r2SCAN+rVV10 predicts that a self-trapped hole polaron in 1T-PtS2 [P-3m1] (remark: no self-trapped carrier was found) has an E_trap of 0.00 eV.

r2SCAN meta-GGA predicts that a Ti5GeSb2(110) slab [I4/mcm] (terminated by 2 Ti over Sb) has a workfunction of 3.9 eV.

PBE0 predicts that the Va_O-N_O associate in HfSiO4 [I4_1/amd] has an E_bind for (N_O-Va_O)⁺³ from N_O⁺¹ + Va_O⁺² (energy cost of separating the pair) of 0.01 eV, an E_bind for (N_O-Va_O)⁺² from N_O⁰ + Va_O⁺² (energy cost of separating the pair) of 0.47 eV, an E_bind for (N_O-Va_O)⁺¹ from N_O⁻¹ + Va_O⁺² (energy cost of separating the pair) of 1.16 eV, an E_bind for (N_O-Va_O)⁻¹ from N_O⁻¹ + Va_O⁰ (energy cost of separating the pair) of 0.31 eV and an E_bind for (N_O-Va_O)⁻³ from N_O⁻¹ + Va_O⁻² (energy cost of separating the pair) of -0.46 eV.

r2SCAN+U gives an orthorhombic BiCrO3(010) slab (terminated by a half-occupied layer of BiO over O) an energy separation of unfilled surface states below the conduction-band bottom of 0.68 eV and a mean in-plane tensile surface stress of 1.5 N/m.

r2SCAN meta-GGA gives the (210) surface of ullmannite-type IrSbSe [P213] (ending in Sb over Ir) a workfunction of 4.8 eV.

r2SCAN+rVV10 with HSE06 band edges gives In on Mg's site in LiMg2InSe4 [Pmn21] an unpaired-spin count for q = +1 of 0.00, an unpaired-spin count for q = 0 of 1 and an unpaired-spin count for q = -1 of 0.00.

r2SCAN meta-GGA predicts that Sc7Si2Te2 [Imm2] has a formation energy from the elements of -0.9 eV per atom.

HSE06 hybrid DFT predicts that the Sb_Sn-Al_Sn associate in cassiterite (SnO2) has a net magnetic moment of the defect with charge +1 of 1 μB and a net magnetic moment of the defect with charge 0 of 0 μB.

HSE06 hybrid DFT predicts that a pyrite-type ZnSe2(110) slab (terminated by Se over Zn (out of Zn2Se2) and Se, from the bulk band edges) has a valence band maximum below the vacuum level of 5.7 eV.

r2SCAN with HSE06 band edges gives S on Si's site in GeSiS4 [I-4] (in the growth that favours it most) a defect formation energy at mid-gap of 2.48 eV.

r2SCAN+rVV10 with HSE06 band edges predicts that the point defect In_As in calcium indium arsenide (Ca3In2As4) [Pnnm] (4g site at (0.23, 0.83, 0)) has a ZPL (h⁺ capture at q = -1) of 0.46 eV, a relaxation energy for hole capture in charge state -1 of 0.16 eV, an average phonon energy for hole capture in charge state -1 of 20 meV, a lower limit of the Huang-Rhys parameter for hole capture at q = -1 of 8.0, a classical activation energy for non-radiative capture of a hole by the defect with charge -1 of 0.14 eV and a PL peak position for radiative hole capture by the -1 charge state of 0.30 eV.

HSE06 hybrid DFT gives a statistically disordered mixed crystal of SrMo0.75Cr0.25O4 [I4_1/a] a computed energy gap including spin-orbit interaction of 4.22 eV.

r2SCAN meta-GGA predicts that the (101) surface of In4GeS3 [I4/mmm] (ending in half a plane of InS over InS and InGe) has a mean in-plane tensile surface stress of 0.6 N/m.

r2SCAN with HSE06 band edges predicts that the point defect F_Se in wurtzite-stannite Cu2MgSiSe4 (4b (0.23, 0.84, 0.87)) has a (+1/-1) defect level above the top of the valence band of 1.23 eV and a (+1/-1) defect level below the bottom of the conduction band of 0.88 eV.

HSE06 hybrid DFT gives a CuAu-ordered In0.5Al0.5As(112) slab (terminated by As over InAl, from the bulk band edges) a valence band maximum below the vacuum level of 5.4 eV.

HSE06 hybrid DFT predicts that interstitial Li in zinc-blende GaAs [F-43m] (remark: shallow levels aren't counted) has a stable charge state for all Fermi levels in the gap of 1 e.

r2SCAN+rVV10 gives the (102) face of magnesium manganese gallium selenide (MgMnGa4Se8) [P-4] (terminated by Se over MnGa2Se3, from the bulk band edges) an E_vac − E_CBM of 4.1 eV.

r2SCAN with HSE06 band edges predicts that the point defect As_Se in AgCu2PSe4 [I-42m] (under the most favorable growth conditions for the defect) has a defect formation energy at mid-gap of 1.02 eV.

r2SCAN meta-GGA gives the (01-12) surface of Ba3Ru2IrO9 [R-3m] (ending in half a plane of O over BaO) a workfunction of 3.5 eV.

r2SCAN meta-GGA gives the (001) surface of MnFeAl2 [I4/mmm] (ending in half a plane of Al over MnFe) a workfunction of 4.3 eV.

r2SCAN with HSE06 band edges gives the point defect Va_P in BeSiAsP [Cc] an emission FWHM at room temperature for electron capture in charge state +1 of 0.29 eV.

HSE06 hybrid DFT predicts that the point defect H_i in cubic MgO2 (remark: further charges may be stable) has a (0/-1) defect level above the top of the valence band of 1.66 eV and a (0/-1) defect level below the bottom of the conduction band of 4.70 eV.

HSE06 hybrid DFT predicts that the point defect N_O in post-perovskite MgGeO3 [Cmcm] (at (0, 0.37, 0.56), Wyckoff 8f) has a (+2/+1) defect level above the top of the valence band of 1.16 eV, a (+2/+1) defect level below the bottom of the conduction band of 3.57 eV, a (+1/0) defect level above the top of the valence band of 1.86 eV, a (+1/0) defect level below the bottom of the conduction band of 2.87 eV, a (0/-1) defect level above the top of the valence band of 2.57 eV and a (0/-1) defect level below the bottom of the conduction band of 2.16 eV.

r2SCAN with HSE06 band edges gives interstitial O in Nb2P4O15 [P21] (in the growth that favours it most) (remark: further charges may be stable) a defect formation energy at mid-gap of 1.77 eV.

r2SCAN meta-GGA gives the (001) face of calcium iron nitride (Ca2FeN2) [C2/m] (terminated by Fe over N) a local moment on the iron atoms nearest the surface of 2.70 μB.

r2SCAN meta-GGA gives a Cu2Al2TeSe3(001) slab [C2] (terminated by Cu over Te, from the bulk band edges) an E_vac − E_CBM of 3.6 eV.

r2SCAN+rVV10 gives the (101) face of SrZnBi2 intermetallic [I4/mmm] (terminated by a half-occupied layer of Bi over Bi and Zn) a workfunction of 3.8 eV.

HSE06 hybrid DFT predicts that HfGe2F8 [C2/m] has a computed electronic band gap of a single layer of 6.50 eV.

r2SCAN meta-GGA predicts that the (010) face of barium copper oxide (BaCuO2) [Cmcm] (terminated by Ba over 2 O, from the bulk band edges) has an E_vac − E_CBM of 1.6 eV.

r2SCAN+rVV10 gives Ge2O3 [R-3] a layer height h from lowest to highest nucleus of 4.09 Å, a layer strain upon isolation from the bulk of 0.0 %, a bulk interlayer spacing of 6.52 Å and a shortest interlayer contact distance d_min of 3.71 Å.

r2SCAN meta-GGA gives the (101) face of cerium ruthenium phosphide (CeRu2P2) [I4/mmm] (terminated by P over Ru) a mean in-plane tensile surface stress of 0.8 N/m.

r2SCAN+U predicts that the (110) surface of Mn2TiO4 [P4322] (ending in half a plane of Mn over O, from the bulk band edges) has an E_vac − E_CBM of 2.8 eV.